{"formula": "HfO4Si", "sg": "No. 141", "case": "titanium on the hafnium site paired with a vacancy on the hafnium sublattice, ground-state configuration in each charge state", "xc": "r2SCAN", "remark": "not checked against measurements", "relaxation volume in charge state -2 with the Fermi level at the valence band maximum [Å3]": 0.4, "relaxation volume for q = -2, E_F at the CBM [Å3]": -7.6, "strain derivative of the defect formation energy, dE_f/dε, for biaxial tension in the (001) plane, q = -2, E_F at the VBM [meV/%]": 37, "dE_f/dε for uniaxial stress ∥ [100] (ε > 0 in tension, q = -2, E_F = E_VBM, min. over orientations) [meV/%]": -48, "max. dE_f/dε over orientations (uniaxial stress ∥ [100], tensile ε > 0, q = -2, E_F = E_VBM) [meV/%]": 83}
{"formula": "amorphous multicomponent oxide with In, Ga and Zn cations in a mole ratio of 5:1:3", "case": "O atom (bonded to 3 In and 1 Zn; 3.68 Å from the defect) at an O vacancy holding one H (charge -1; as H on metal; the missing O was bonded to 3 In and 1 Zn; nearest metals In at 2.0 Å, In at 2.0 Å, Zn at 2.3 Å, In at 2.5 Å and In at 3.7 Å)", "xc": "HSE06 on r²SCAN geometries", "remark": "such values missed their lab check; a learned potential made the glass; it may ionize in a larger cell; metals trap two of the electrons, and in HSE06 such forms are almost never as stable as charge +1", "¹⁷O quadrupole coupling constant (C_Q) [MHz]": 1.68}
{"formula": "TiCl on Si/Ti-terminated Ti5Si3(0001)", "xc": "rev-vdW-DF2", "shortest bond from adsorbate Ti to surface Ti [Å]": 2.54, "minimum adsorbate–surface Ti–Si distance [Å]": 2.60, "minimum adsorbate–surface Cl–Ti distance [Å]": 2.51, "Ti-Cl bond length of the adsorbed species [Å]": 2.41}
{"formula": "m-O2Zr", "case": "nitrogen on the oxygen site, 3-fold Zr-coordinated O site, mean distance 2.09 Å, total magnetic moment 1 μB for q = +4 and 0 μB for q = +3, metastable configuration for q = +4", "xc": "HISS", "remark": "it has rearranged away from the named sites; one charge is never the lowest (negative U); the spin is unsure; such barriers missed their lab check, and real ones can be far lower", "classical e⁻ capture barrier (CCD curve crossing, q_initial = +4) [eV]": 1.69, "non-radiative electron-capture barrier by Marcus theory, starting from charge state +4 [eV]": 1.29}